At the r2SCAN with semicore states level, an O atom (bonded to 1 In, 1 Ga and 2 Zn at 1.90 to 2.33 Å) in amorphous InGaZnO4 of low density (5.24 g/cm³) (defect-free, quenched sample 2) (remark: such values missed their lab check; a learned potential made the glass) shows a quadrupole coupling C_Q of ¹⁷O of 1.60 MHz.